First-principles data

Holes in Cu2TeSe3 (space group No. 9) was studied in r2SCAN + SOC (remark: The undoped crystal's own electrons and holes change the coefficient by 10 μV/K or more up to 10¹⁹ per cm³ at 600 K and up to 10²⁰ at 900 K, and the second set's often at heavier doping and lower temperature too. Those values hang on the gap, and on giving electrons and holes the same relaxation time. r2SCAN usually makes a gap too narrow. HSE06 gives these bands a gap of 0.97 eV), where its Seebeck coefficient at 300 K (doping 1e+18 per cm³) equals 579 μV/K, its Seebeck coefficient at 300 K (doping 1e+19 per cm³) equals 384 μV/K, its Seebeck coefficient at 300 K (doping 1e+20 per cm³) equals 210 μV/K and its Seebeck coefficient at 300 K (doping 1e+21 per cm³) equals 84 μV/K.

Within r2SCAN + SOC, electrons in NdCdGa (space group No. 189) (remark: The undoped crystal's own electrons and holes change the coefficient by 10 μV/K or more up to 10²¹ per cm³ at 300 K, up to 10²¹ at 600 K and up to 10²¹ at 900 K, and the second set's often at heavier doping and lower temperature too. Those values hang on the overlap, and on giving electrons and holes the same relaxation time. r2SCAN can close a real gap. In the DFT code and without spin-orbit coupling, HSE06 gives these bands no gap) is found to have a Seebeck coefficient at 300 K (doping 1e+18 per cm³) of -22 μV/K, a Seebeck coefficient at 300 K (doping 1e+19 per cm³) of -22 μV/K, a Seebeck coefficient at 300 K (doping 1e+20 per cm³) of -20 μV/K and a Seebeck coefficient at 300 K (doping 1e+21 per cm³) of -18 μV/K.

Holes in Sr2CdUO6 (space group No. 14) was studied in r2SCAN + SOC, where its Seebeck coefficient at 300 K (doping 1e+18 per cm³) equals 665 μV/K, its Seebeck coefficient at 300 K (doping 1e+19 per cm³) equals 467 μV/K, its Seebeck coefficient at 300 K (doping 1e+20 per cm³) equals 275 μV/K and its Seebeck coefficient at 300 K (doping 1e+21 per cm³) equals 118 μV/K.

Within r2SCAN + SOC, holes in Cs2Hg3Sn2S8 (space group No. 2) is found to have a Seebeck coefficient at 300 K (doping 1e+18 per cm³) of 598 μV/K, a Seebeck coefficient at 300 K (doping 1e+19 per cm³) of 401 μV/K, a Seebeck coefficient at 300 K (doping 1e+20 per cm³) of 213 μV/K and a Seebeck coefficient at 300 K (doping 1e+21 per cm³) of 76 μV/K.

Electrons in pyrophyllite dehydroxylate (Al2Si4O11) was studied in HSE06 + SOC, where its Seebeck coefficient at 300 K (doping 1e+18 per cm³) equals -405 μV/K, its Seebeck coefficient at 300 K (doping 1e+19 per cm³) equals -214 μV/K and its Seebeck coefficient at 300 K (doping 1e+20 per cm³) equals -68 μV/K.

Electrons in HoIrSi3 (space group I4mm) was studied in HSE06, where its Seebeck coefficient at 300 K (doping 1e+18 per cm³) equals 2 μV/K, its Seebeck coefficient at 300 K (doping 1e+19 per cm³) equals 2 μV/K, its Seebeck coefficient at 300 K (doping 1e+20 per cm³) equals 2 μV/K and its Seebeck coefficient at 300 K (doping 1e+21 per cm³) equals 2 μV/K.

Holes in Cd4TeSe2S (space group No. 121) was studied in HSE06 + SOC, where its Seebeck coefficient at 300 K (doping 1e+18 per cm³) equals 466 μV/K, its Seebeck coefficient at 300 K (doping 1e+19 per cm³) equals 280 μV/K, its Seebeck coefficient at 300 K (doping 1e+20 per cm³) equals 135 μV/K and its Seebeck coefficient at 300 K (doping 1e+21 per cm³) equals 43 μV/K.

Holes in BiCuO3 (space group No. 62) was studied in r2SCAN + SOC (remark: The undoped crystal's own electrons and holes change the coefficient by 10 μV/K or more up to 10¹⁸ per cm³ at 600 K and up to 10²⁰ at 900 K, and the second set's often at heavier doping and lower temperature too. Those values, of which some even have their sign reversed, hang on the gap, and on giving electrons and holes the same relaxation time. r2SCAN usually makes a gap too narrow. HSE06 gives these bands a gap of 1.58 eV), where its Seebeck coefficient at 300 K (doping 1e+18 per cm³) equals 708 μV/K, its Seebeck coefficient at 300 K (doping 1e+19 per cm³) equals 510 μV/K, its Seebeck coefficient at 300 K (doping 1e+20 per cm³) equals 312 μV/K and its Seebeck coefficient at 300 K (doping 1e+21 per cm³) equals 119 μV/K.

Within HSE06 + SOC, holes in Ag3MoO3F3 (space group No. 146) is found to have a Seebeck coefficient at 300 K (doping 1e+18 per cm³) of 702 μV/K, a Seebeck coefficient at 300 K (doping 1e+19 per cm³) of 504 μV/K, a Seebeck coefficient at 300 K (doping 1e+20 per cm³) of 306 μV/K and a Seebeck coefficient at 300 K (doping 1e+21 per cm³) of 125 μV/K.

Holes in langasite-type Ba3Zn3(TeO6)(PO4)2 was studied in HSE06 + SOC, where its Seebeck coefficient at 300 K (doping 1e+18 per cm³) equals 708 μV/K, its Seebeck coefficient at 300 K (doping 1e+19 per cm³) equals 510 μV/K, its Seebeck coefficient at 300 K (doping 1e+20 per cm³) equals 312 μV/K and its Seebeck coefficient at 300 K (doping 1e+21 per cm³) equals 119 μV/K.

Within HSE06 + SOC, electrons in YSiF7 (space group No. 4) (remark: The electrons are so heavy that they may hop rather than move in bands, which the calculation assumes) is found to have a Seebeck coefficient at 300 K (doping 1e+18 per cm³) of -719 μV/K, a Seebeck coefficient at 300 K (doping 1e+19 per cm³) of -521 μV/K, a Seebeck coefficient at 300 K (doping 1e+20 per cm³) of -323 μV/K and a Seebeck coefficient at 300 K (doping 1e+21 per cm³) of -132 μV/K.

Within HSE06, electrons in HoN (space group Fm-3m) is found to have a Seebeck coefficient at 300 K (doping 1e+18 per cm³) of -427 μV/K, a Seebeck coefficient at 300 K (doping 1e+19 per cm³) of -234 μV/K and a Seebeck coefficient at 300 K (doping 1e+20 per cm³) of -81 μV/K.

Holes in Ag2SnTe2Se (space group No. 36) was studied in HSE06 + SOC, where its Seebeck coefficient at 300 K (doping 1e+18 per cm³) equals 453 μV/K, its Seebeck coefficient at 300 K (doping 1e+19 per cm³) equals 269 μV/K, its Seebeck coefficient at 300 K (doping 1e+20 per cm³) equals 135 μV/K and its Seebeck coefficient at 300 K (doping 1e+21 per cm³) equals 42 μV/K.

Within HSE06, holes in Cs2NaSmCl6 (space group Fm-3m) is found to have a Seebeck coefficient at 300 K (doping 1e+18 per cm³) of 744 μV/K, a Seebeck coefficient at 300 K (doping 1e+19 per cm³) of 546 μV/K, a Seebeck coefficient at 300 K (doping 1e+20 per cm³) of 347 μV/K and a Seebeck coefficient at 300 K (doping 1e+21 per cm³) of 150 μV/K.

Holes in Cu2MgSiTe4 (space group No. 121) was studied in r2SCAN + SOC (remark: The undoped crystal's own electrons and holes change the coefficient by 10 μV/K or more up to 10¹⁸ per cm³ at 900 K, and the second set's often at heavier doping and lower temperature too. Those values hang on the gap, and on giving electrons and holes the same relaxation time. r2SCAN usually makes a gap too narrow. HSE06 gives these bands a gap of 1.37 eV), where its Seebeck coefficient at 300 K (doping 1e+18 per cm³) equals 459 μV/K, its Seebeck coefficient at 300 K (doping 1e+19 per cm³) equals 265 μV/K, its Seebeck coefficient at 300 K (doping 1e+20 per cm³) equals 105 μV/K and its Seebeck coefficient at 300 K (doping 1e+21 per cm³) equals 38 μV/K.

Electrons in Mg(HSeO3)2 (magnesium hydrogen selenite) (space group No. 14) was studied in r2SCAN + SOC, where its Seebeck coefficient at 300 K (doping 1e+18 per cm³) equals -585 μV/K, its Seebeck coefficient at 300 K (doping 1e+19 per cm³) equals -388 μV/K, its Seebeck coefficient at 300 K (doping 1e+20 per cm³) equals -199 μV/K and its Seebeck coefficient at 300 K (doping 1e+21 per cm³) equals -63 μV/K.

Within HSE06 + SOC, electrons in C6H6CdN4O4 (space group No. 2) (remark: The electrons are so heavy that they may hop rather than move in bands, which the calculation assumes) is found to have a Seebeck coefficient at 300 K (doping 1e+18 per cm³) of -700 μV/K, a Seebeck coefficient at 300 K (doping 1e+19 per cm³) of -502 μV/K, a Seebeck coefficient at 300 K (doping 1e+20 per cm³) of -303 μV/K and a Seebeck coefficient at 300 K (doping 1e+21 per cm³) of -100 μV/K.

Within r2SCAN + SOC, holes in Ag2CdO4 (space group No. 88) (remark: The undoped crystal's own electrons and holes change the coefficient by 10 μV/K or more up to 10¹⁹ per cm³ at 900 K, and the second set's often at heavier doping and lower temperature too. Those values, of which some even have their sign reversed, hang on the gap, and on giving electrons and holes the same relaxation time. r2SCAN usually makes a gap too narrow. HSE06 gives these bands a gap of 2.15 eV; The holes are so heavy that they may hop rather than move in bands, which the calculation assumes) is found to have a Seebeck coefficient at 300 K (doping 1e+18 per cm³) of 802 μV/K, a Seebeck coefficient at 300 K (doping 1e+19 per cm³) of 604 μV/K, a Seebeck coefficient at 300 K (doping 1e+20 per cm³) of 406 μV/K and a Seebeck coefficient at 300 K (doping 1e+21 per cm³) of 210 μV/K.

Holes in Ba2SrHf2O7 (space group No. 139) was studied in HSE06 + SOC, where its Seebeck coefficient at 300 K (doping 1e+18 per cm³) equals 759 μV/K, its Seebeck coefficient at 300 K (doping 1e+19 per cm³) equals 561 μV/K, its Seebeck coefficient at 300 K (doping 1e+20 per cm³) equals 366 μV/K and its Seebeck coefficient at 300 K (doping 1e+21 per cm³) equals 188 μV/K.

Within r2SCAN + SOC, holes in BaMg(CO3)2 (space group R-3c) is found to have a Seebeck coefficient at 300 K (doping 1e+18 per cm³) of 629 μV/K, a Seebeck coefficient at 300 K (doping 1e+19 per cm³) of 431 μV/K, a Seebeck coefficient at 300 K (doping 1e+20 per cm³) of 239 μV/K and a Seebeck coefficient at 300 K (doping 1e+21 per cm³) of 84 μV/K.

Within HSE06 + SOC, electrons in ZrTe5 (space group Cmcm) is found to have a Seebeck coefficient at 300 K (doping 1e+18 per cm³) of -188 μV/K, a Seebeck coefficient at 300 K (doping 1e+19 per cm³) of -225 μV/K, a Seebeck coefficient at 300 K (doping 1e+20 per cm³) of -115 μV/K and a Seebeck coefficient at 300 K (doping 1e+21 per cm³) of -45 μV/K.

Electrons in NaAu(IO3)4 (space group P1) was studied in r2SCAN + SOC, where its Seebeck coefficient at 300 K (doping 1e+18 per cm³) equals -723 μV/K, its Seebeck coefficient at 300 K (doping 1e+19 per cm³) equals -524 μV/K, its Seebeck coefficient at 300 K (doping 1e+20 per cm³) equals -327 μV/K and its Seebeck coefficient at 300 K (doping 1e+21 per cm³) equals -131 μV/K.

Holes in TlBiTe2 (thallium bismuth telluride) (space group No. 166) was studied in HSE06 + SOC, where its Seebeck coefficient at 300 K (doping 1e+18 per cm³) equals 137 μV/K, its Seebeck coefficient at 300 K (doping 1e+19 per cm³) equals 171 μV/K, its Seebeck coefficient at 300 K (doping 1e+20 per cm³) equals 73 μV/K and its Seebeck coefficient at 300 K (doping 1e+21 per cm³) equals 38 μV/K.

Within r2SCAN + SOC, electrons in LBO (lithium triborate) is found to have a Seebeck coefficient at 300 K (doping 1e+18 per cm³) of -491 μV/K, a Seebeck coefficient at 300 K (doping 1e+19 per cm³) of -300 μV/K, a Seebeck coefficient at 300 K (doping 1e+20 per cm³) of -162 μV/K and a Seebeck coefficient at 300 K (doping 1e+21 per cm³) of -96 μV/K.